Computed values

V2MgCaO6 (space group Cmcm) | PBE+U | lattice constant a: 7.345 Å | lattice constant b: 7.768 Å | lattice constant c: 7.617 Å
TiNbSe3Te (space group P3m1), (0001)-plane biaxial strain: +0.75% | r2SCAN+rVV10 | lattice constant a: 3.562 Å | lattice constant c: 12.88 Å | density: 5.929 g/cm³ | mean distance to the nearest neighbour: 2.629 Å | shortest distance from Nb to its first shell of neighbours: 2.593 Å | longest distance from Nb to its first shell of neighbours: 2.808 Å
Ni5Fe2 (space group C2/m), (001)-plane biaxial strain: +1.5% | GGA-PBEsol | lattice constant a: 8.299 Å | lattice constant b: 2.498 Å | lattice constant c: 7.293 Å | density: 8.934 g/cm³ | mean distance to the nearest neighbour: 2.448 Å | shortest distance from Ni to its first shell of neighbours: 2.424 Å
Co6MoTi (space group P-6m2) | GGA-PBEsol | lattice constant a: 5.013 Å | lattice constant c: 4.035 Å | density: 9.405 g/cm³ | mean distance to the nearest neighbour: 2.435 Å
Ni3TeP3Cl3 (space group R3) | PBE+D3(BJ) | lattice constant a: 5.818 Å | lattice constant c: 20.09 Å | density: 4.254 g/cm³ | mean distance to the nearest neighbour: 2.255 Å | shortest distance from Ni to its first shell of neighbours: 2.122 Å | longest distance from Ni to its first shell of neighbours: 2.412 Å
Ga2InP2As (space group P3m1), under an applied pressure of 6 GPa | r²SCAN | lattice constant a: 3.905 Å | lattice constant c: 9.690 Å | density: 5.076 g/cm³ | mean distance to the nearest neighbour: 2.372 Å
ordered In0.5GaAl0.5O3 (space group Cm), -2% [100] uniaxial strain | GGA-PBE | lattice constant a: 12.34 Å | lattice constant b: 3.146 Å | lattice constant c: 6.023 Å | density: 5.504 g/cm³ | mean distance to the nearest neighbour: 1.897 Å | shortest distance from Al to its first shell of neighbours: 1.894 Å
ZrWS4 (space group C2/m), under an applied pressure of 3 GPa | PBE+D3(BJ) | lattice constant a: 23.77 Å | lattice constant b: 3.274 Å | lattice constant c: 5.806 Å | density: 6.122 g/cm³ | mean distance to the nearest neighbour: 2.432 Å | mean distance from the Zr site to its 6 nearest neighbours: 2.530 Å
Mo3NbS7Se (space group P3m1) | PBE+D3(BJ) | lattice constant a: 3.202 Å | lattice constant c: 24.09 Å | density: 5.311 g/cm³ | mean distance to the nearest neighbour: 2.426 Å | shortest distance from Se to its first shell of neighbours: 2.524 Å | longest distance from Se to its first shell of neighbours: 2.524 Å
ordered Mg0.5Cd0.25Hg0.25Te (space group Cm) | GGA-PBE | lattice constant a: 15.42 Å | lattice constant b: 4.662 Å | lattice constant c: 8.021 Å | density: 5.103 g/cm³ | mean distance to the nearest neighbour: 2.830 Å | β of the conventional cell: 100.2 °
CdB2HfO6 (space group R-3), (0001)-plane biaxial strain: +0.8% | GGA-PBEsol | lattice constant a: 4.939 Å | lattice constant c: 15.43 Å | density: 6.243 g/cm³ | mean distance to the nearest neighbour: 1.549 Å | shortest distance from Cd to its first shell of neighbours: 2.332 Å | longest distance from Cd to its first shell of neighbours: 2.332 Å
copper (Cu) (space group Fm-3m) | GGA-PBE | lattice constant a: 3.633 Å | density: 8.805 g/cm³ | mean distance to the nearest neighbour: 2.569 Å; vs experiment: a = 3.61 Å (cubic), density 8.92 g/cm³ (annealed)
PbK2ClF6 (space group Fm-3m) | r²SCAN | lattice constant a: 9.482 Å | density: 3.387 g/cm³ | mean distance to the nearest neighbour: 2.394 Å
ordered Ta0.75Nb0.25C (space group R-3m), (0001)-plane biaxial strain: -1.5% | LDA | lattice constant a: 3.082 Å | lattice constant c: 31.05 Å | density: 13.34 g/cm³ | mean distance to the nearest neighbour: 2.196 Å | shortest distance from Ta to its first shell of neighbours: 2.190 Å | longest distance from Ta to its first shell of neighbours: 2.201 Å
Mg2STe (space group P3m1), +2% biaxial strain in the (0001) plane | GGA-PBEsol | lattice constant a: 4.379 Å | lattice constant c: 13.46 Å | density: 3.095 g/cm³ | mean distance to the nearest neighbour: 2.559 Å | shortest distance from Te to its first shell of neighbours: 2.723 Å | longest distance from Te to its first shell of neighbours: 2.827 Å
Al3B5N8 (space group Pm), at 1 GPa | PBE+D3(BJ) | lattice constant a: 4.723 Å | lattice constant b: 2.665 Å | lattice constant c: 12.02 Å | density: 2.712 g/cm³ | mean distance to the nearest neighbour: 1.526 Å | shortest distance from N to its first shell of neighbours: 1.378 Å